gaseous TaBrF4 | ωB97X-D3(BJ) | permanent electric dipole moment (μ) 0.88 D
Sn_6/h-BN monolayer, lowest-energy structure found, unreacted with the surface | rev-vdW-DF2 (remark: the same calculation in r2SCAN+rVV10 missed its lab check; the program warned about an electronic state) | binding energy per atom relative to free atoms (positive = bound) 2.75 eV
(100) germanium with a 2×1 dimer reconstruction and every dimer atom singly H-terminated, etch step (*Ge)2(*GeH)GeF + F2(g) → (*Ge)2GeF2 + *GeHF (F2 breaking the Ge-Ge dimer bond), 1.28 nm² surface cell | rev-vdW-DF2//r2SCAN+rVV10 (remark: not checked against measurements) | reaction energy from separated reactants to product -6.29 eV
aluminum nitride, beryllium-for-aluminum substitution adjacent to a missing nitrogen atom, most favourable atomic arrangement for each defect charge | DFT-HSE06 (remark: not checked against measurements) | ΔEf (q = 0) at a hydrostatic volume change ΔV/V0 = -1.5% -105 meV | ΔEf (q = 0) at a hydrostatic volume change ΔV/V0 = +1.5% 91 meV | formation energy at -2% (001) biaxial strain relative to the unstrained crystal, q = 0 -183 meV | formation energy at +2% (001) biaxial strain relative to the unstrained crystal, q = 0 89 meV | ΔE_form (-1% strain, uniaxial stress ∥ [100], q = 0, most stable orientation) -74 meV | ΔE_form (+1% strain, uniaxial stress ∥ [100], q = 0, most stable orientation) -3 meV
COOH adsorbed on the (10-15) surface of ruthenium precovered with 0.6 p-cymene per nm², 1.69 nm² cell, cymene: p-cymene | optB88-vdW//rev-vdW-DF2 (remark: the same calculation in rev-vdW-DF2 missed its lab check on clean surfaces; the search may have missed a lower arrangement of the layer) | formation energy E_f with respect to gaseous H2O, CH4 and H2 0.65 eV
Al2O3 (amorphous, 7.2 surface OH per nm²), surface O atom (bonded to Al, and to Hf of the adsorbate; level with the adsorbate-free surface's top heavy atom) beside reacted Hf(NEt2)4 (turned into C16H41HfN4 (with H from the slab, on O)), adsorbate coverage of 0.45 per nm² | r2SCAN+rVV10 (remark: one small patch, and a learned potential made the glass; the surface is metastable, as it has a lower form; other products may be lower) | internuclear distance of the oxygen-aluminum bond 1.72 angstrom | bond length between surface O and adsorbate Hf 1.93 angstrom
monoclinic hafnia, missing hafnium atom adjacent to a missing oxygen atom, oxygen site having 3 hafnium neighbours, mean distance 2.08 Å, excess of spin-up over spin-down worth 1 μB at charge -1 and 0 μB at charge -2 | DFT-HSE06 (remark: one charge is never the lowest (negative U); such energies were too low in their lab check) | vertical photoluminescence energy for electron capture at charge -1 2.58 eV | vertical defect-to-conduction-band transition energy, initial charge -2 5.49 eV
clean C54-TiSi2(001), C atom (bonded to 3 H and N; one of 6 alike) of intact adsorbed HfCp(NMe2)3, adsorbate coverage of 0.64 per nm² | PBEsol ΔSCF on r2SCAN+rVV10 geometries (remark: not checked against measurements; the thin slab distorts; the surface is metastable, as it has a lower form; partly dissociated, with a bond stretched by over 18%; at best metastable, as a reacted form is lower) | EB(C 1s) + Φ(adsorbate-free surface) − EB(C 1s, C bonded to 3 H and N in gas-phase HfCp(NMe2)3) -1.28 eV
polar orthorhombic (Pca21) Hf0.5Zr0.5O2 with Tb on 6.25% of the cation sites and compensating vacancies on 1.56% of the O sites, σ = 0, Hf15Zr15Tb2O63 SQS (one configuration), homogeneous P reversal through P4_2/nmc | r2SCAN+rVV10 (remark: this method missed its lab check; real films switch at far lower fields) | homogeneous-switching coercive field from the path's steepest slope, forward 10.8 MV/cm | intrinsic Ec from the steepest slope of the path (backward) 8.1 MV/cm
amorphous GaZnO_x (Ga/Zn = 2/1), Ga atom (bonded to 4 O; 3.84 Å from the defect) at interstitial H (charge +1; as a hydroxyl; nearest metals Zn at 2.3 Å, Ga at 2.4 Å, Zn at 2.8 Å, Ga at 3.0 Å and Ga at 3.1 Å) | DFT-r2SCAN (remark: not checked against measurements; a learned potential made the glass; without the cell's charged background, about 0.2 eV higher per unit of positive charge; with the core hole its sign may differ) | initial-state Ga 1s core-level binding energy shift relative to the Ga average in the defect-free film 0.29 eV | initial-state Ga 1s core-level binding energy shift relative to the same atom in the defect-free structure 0.01 eV
β-Si3N4 in P63/m, Tc on Si's site, charge -2, spin 1/2, about C1 symmetry, nucleus: Si with 4 N at 1.64 to 1.77 Å, 2.94 Å from the atom with the most spin | DFT-HSE06 | net unpaired spin inside the atomic Voronoi polyhedron 0.005 electrons | spin-up minus spin-down s occupation in the atom's PAW sphere 0.002 electrons | net p-electron spin within the atom's projector augmented-wave sphere 0.002 electrons | d-orbital spin population in the atom's PAW sphere 0.001 electrons
a free-standing (100) film of 6 cation layers cut from polar orthorhombic (Pca21) Hf0.5Zr0.5O2, polar axis c, Hf and Zr in alternate planes, 1×2 cell, bare, doped with 1 Ba for Hf and 1 O vacancy per 51 Å² cell, dopants in the second cation layer at the face with the lower vacuum level before doping | r2SCAN+rVV10 (remark: not checked against measurements; includes a lasting rearrangement of the host) | mean change on doping in the bond vectors of cation layer 1, counted from the face with the higher vacuum level before doping 0.01 angstrom | mean change on doping in the bond vectors of cation layer 2, counted from the face with the higher vacuum level before doping 0.02 angstrom | mean change on doping in the bond vectors of cation layer 3, counted from the face with the higher vacuum level before doping 0.04 angstrom | mean change on doping in the bond vectors of cation layer 4, counted from the face with the higher vacuum level before doping 0.18 angstrom | mean change on doping in the bond vectors of cation layer 5, counted from the face with the higher vacuum level before doping 0.55 angstrom | mean change on doping in the bond vectors of cation layer 6, counted from the face with the higher vacuum level before doping 0.59 angstrom
elementary reaction cyclo[CH(SiH2)CHCHCHCH]_ads → cyclo[CH(SiH)CHCHCHCH]_ads + H_ads over Mo/Si-terminated tetragonal-phase MoSi2(110) | harmonic transition-state theory on r2SCAN+rVV10//rev-vdW-DF2 (remark: the same calculation in rev-vdW-DF2 missed its lab check on barriers) | log10 of the rate constant of the forward reaction in s⁻¹ at 200 °C 10.6 | log10 of the rate constant of the forward reaction in s⁻¹ at 300 °C 11.1 | log10 of the rate constant of the forward reaction in s⁻¹ at 400 °C 11.5 | log10 of the reverse rate constant in s⁻¹ at 300 °C, per site at unit coverages 11.8
bare Rh(111) surface, O atom (in Cl3MoO; bonded to Mo) of the adsorbed product of the step MoOCl4 → MoOCl3* + Cl*, adsorbate coverage of 1.01 per nm² | r2SCAN+rVV10 (remark: the product may have lower forms) | internuclear distance of the oxygen-molybdenum bond 1.68 angstrom | Δz above the uppermost heavy atom of the adsorbate-free surface 3.1 angstrom
polar orthorhombic (Pca21) ZrO2 with Tb on 12.5% of the cation sites and compensating vacancies on 3.12% of the O sites, fully relaxed, one Zr28Tb4O62 special quasirandom structure (SQS), single-domain, x_1 along the long axis and x_3 along P, with P referenced to fluorite | r2SCAN+rVV10 (remark: not checked against measurements; a more distorted form of the stress-free polar phase is lower) | piezoelectric strain constant d33 -2.3 pm/V | piezoelectric strain constant d31 1.6 pm/V | piezoelectric strain constant d32 -3.2 pm/V | piezoelectric strain constant d15 0.6 pm/V | piezoelectric strain constant d24 11.9 pm/V | d33,f of a substrate-clamped film along the c axis -2.95 pm/V
bare α-quartz SiO2(0001), closed by siloxane bridges, reaction NH3 → NH2* + H* (dissociative adsorption), 1.44 nm² cell | transition-state theory on HSE06-D3(BJ)//r2SCAN+rVV10 (remark: r2SCAN+rVV10 missed its lab check on barriers; another bond may react more easily; may be largely strain; the saddle may be that of another motion) | log10 reaction rate (s⁻¹ per free site, from the gas, 1 Torr, 100 °C) -26.9 | log10 reaction rate (s⁻¹ per free site, from the gas, 1 Torr, 200 °C) -20.8 | log10 reaction rate (s⁻¹ per free site, from the gas, 1 Torr, 300 °C) -16.8 | log10 reaction rate (s⁻¹ per free site, from the gas, 1 Torr, 400 °C) -13.9
4H-silicon carbide, aluminum-for-silicon substitution adjacent to a missing silicon atom, first defect on the hexagonal (h) and second on the cubic (k) Si site, net magnetic moment 3 μB when the charge is -2 and 2 μB when it is -3 | DD-r2SCAN (remark: the spin is unsure; the pair isn't bound at some charges; such barriers missed their lab check, and real ones can be far lower) | non-radiative electron-capture barrier by Marcus theory, starting from charge state -2 0.04 eV
MgO in Fm-3m, Hg on Mg's site, net spin 0 μB at charge 0 and 1 μB at charge -1 | DD-r2SCAN | mass-weighted lattice relaxation ΔQ between the 0 and -1 charge states 1.26 amu^½ Å | max. atomic displacement, 0/-1 0.10 angstrom
the Σ9 (221)[1-10] symmetric tilt grain boundary in fcc Al, pulled along its normal at 0 K with the lateral lattice held, 80-site bicrystal 5.6 Å across at its narrowest with boundaries 14 Å apart, 450 eV cutoff, strain counted from the clean bicrystal's length, tension positive | DFT-PBEsol | normal stress at 18% strain 8.8 GPa
the gas-phase protolysis Rh(EtCp)(CO)2 + HBr → RhBr(CO)2 + EtCpH, EtCpH: 1-ethylcyclopentadiene | PBE0-D3(BJ)//ωB97X-D3(BJ) (remark: the same calculation in ωB97M-V missed its lab check on activation energies; the saddle lies below the separated products) | enthalpy of activation at 298 K (singlet pathway, from separated reactants) 64.0 kJ mol⁻¹
the reaction N2H4* + F* → NH2NH* + HF* on Mo(321) precovered with 10.8 F per nm², 1.11 nm² cell | r2SCAN+rVV10//rev-vdW-DF2 (remark: the same calculation in rev-vdW-DF2 missed its lab check on clean surfaces' barriers; it binds differently on the clean surface) | transition-state energy relative to that on the clean surface, both referenced to the gas phase 1.33 eV
titanium monosilicide in No. 62, vacancy-mediated migration of lanthanum, on the Si site, paired with a V_Si, axes b < c < a | RPBE on r2SCAN geometries (remark: not checked against measurements; activation energies built on it missed their lab check) | Em along [010] 2.86 eV | upper bound on the migration barrier within the (100) plane 4.38 eV | Em (3D), upper bound 4.44 eV | highest saddle-point energy for solute jumps, relative to the most stable solute–vacancy pair 2.86 eV
interphase-boundary diffusion of S along coincidence-matched Rh(111)/Al-terminated α-Al2O3(0001), 3:1 surface unit cells, twist angle 30°, in-plane strain in Al2O3 of -2.2% and -2.2% | DFT-PBEsol (remark: the same calculation in r2SCAN missed its lab check; an idealized interface; the cell's two interfaces act on each other across the thin layer) | energy change on segregation from the lowest-energy site in bulk Rh (negative if energetically favourable) -1.26 eV
zinc oxide, iridium-for-zinc substitution, most favourable atomic arrangement for each defect charge | DFT-r2SCAN (remark: not checked against measurements) | relaxation volume of the defect with charge +1, electron chemical potential at the VBM 9.2 Å3 | relaxation volume (charge state +1, electron reservoir at the CBM) 10.9 Å3 | dE_f/dε_∥ ((001) biaxial strain, tension positive, charge state +1, EF = E_VBM) -172 meV/% | rate of change of the formation energy with uniaxial-stress tensile strain along [100], q = +1, Fermi energy at the valence band edge, lowest value over orientations -80 meV/% | strain coefficient of the formation energy (tension positive) for uniaxial loading along [100] with free lateral relaxation, most positive over orientations, charge +1, Fermi level at EV -28 meV/%
bare m-ZrO2(-111) surface, reaction Zr(acnac)* + Hacnac(g) → Zr(acnac)2* + H* (on O) (acnac = 4-iminopent-2-en-2-olate) at a top Zr atom (originally bonded to 6 O), 1.33 nm² surface cell | rev-vdW-DF2//r2SCAN+rVV10 (remark: not checked against measurements; a state may be metastable) | reaction energy for uptake of the ligand -1.20 eV
Th diffusion along the fcc-Ir (001) Σ5 twist grain boundary | DFT-PBEsol (remark: the same calculation in r2SCAN missed its lab check) | energy of Th in the substitutional position above its ground-state configuration there 1.25 eV | relative energy of the substitutional Th–vacancy pair on Ir sites, referenced to the most stable Th state there 0.00 eV
amorphous ZrO2 between TiN(001) electrodes with 5.2 more O per nm², Ti atom (bonded to 3 O at 1.90 to 2.24 Å and 4 N at 2.01 to 2.64 Å; bonded to the added O; 0.5 Å outside the electrode's outer plane) at O on N's site (in the electrode's outer plane) in a stack | r2SCAN ΔSCF (remark: atoms' shifts narrowly missed their lab check; one small model of the interface) | Fermi-level-referenced Ti 2p3/2 binding energy (calibrated with one measured line) 456.34 eV | Ti 2p XPS peak shift on the binding-energy scale, measured from the mean position inside the defect-free electrode 1.26 eV
HfS2 (P-3m1) with As replacing 5.56% of the S atoms, i.e. 1.7×10²¹ As atoms per cm³, bulk layered material, ordered neutral dopants, lattice constants fixed at pristine r2SCAN+rVV10 values, SOC neglected | r2SCAN on r2SCAN+rVV10 geometries (remark: not checked against measurements; its carriers are neither clearly free nor bound; the valence band edge is ill-defined) | calculated mean energy of the As p level in the gap above the valence band edge 0.01 eV | calculated onset of the As p impurity band in the band gap, measured from the valence band top -0.52 eV | calculated E_top(As p gap level) − E_VBM 0.54 eV | occupancy of the As p level in the band gap 85 % | As site projection of the As p impurity level in the gap 30 %
β-gallium(III) oxide, sulfur-for-oxygen substitution adjacent to hydrogen at an interstitial site, oxygen site having 3 gallium neighbours, mean distance 1.91 Å, excess of spin-up over spin-down worth 0 μB at charge +3 and 1 μB at charge +2 | DD-r2SCAN (remark: one charge is never the lowest (negative U); the pair isn't bound at some charges) | ε(+2/+3) − Ev 2.43 eV | Ec − ε(+2/+3) 3.11 eV
bixbyite indium(III) oxide in No. 206, nitrogen-for-oxygen substitution adjacent to hydrogen at an interstitial site, total magnetization (μB): 0 for q = +2, 1 for q = +1, metastable minimum for q = +2 | HISS (remark: one charge is never the lowest (negative U); a lower electronic state was found; one vibration describes it poorly; such barriers missed their lab check, and real ones can be far lower) | electron capture barrier Eb (classical, CCD, initial charge state q = +2) 0.49 eV
aqueous Si–Si hydrolysis of the silicon model cluster SiH2(SiH3)–SiH3, pure water, 2 explicit water molecules added, direct reaction, no adduct formed | ωB97M-V/SMD//B3LYP-D4 (remark: this method missed its lab check) | G(reactant complex) − G(separated reactants) at 25 °C 24.0 kJ mol⁻¹ | Gibbs energy of the transition state relative to the separated reactants (Si-O forming, Si-Si breaking and H transfer, 25 °C) 151.3 kJ mol⁻¹ | product-complex free energy at 25 °C, referenced to the free reactants -44.9 kJ mol⁻¹
gallium arsenide, arsenic-on-gallium antisite defect adjacent to a carbon-for-arsenic substitution, most favourable atomic arrangement for each defect charge | DD-r2SCAN | relaxation volume of the defect with charge -1, electron chemical potential at the VBM -15.9 Å3 | relaxation volume (charge state -1, electron reservoir at the CBM) -34.1 Å3 | dE_f/dε_∥ ((001) biaxial strain, tension positive, charge state -1, EF = E_VBM) 85 meV/% | rate of change of the formation energy with uniaxial-stress tensile strain along [110], q = -1, Fermi energy at the valence band edge, lowest value over orientations 34 meV/% | strain coefficient of the formation energy (tension positive) for uniaxial loading along [110] with free lateral relaxation, most positive over orientations, charge -1, Fermi level at EV 50 meV/%